| Compound | Space group | Theory | Remark | Energy of mixing from BN and InN in the F-43m structure [meV/atom] |
|---|---|---|---|---|
| In3BN4 | P-43m, #215 | DFT-r2SCAN | doubtful: it includes the strain energy of another functional's geometry | 327.9 |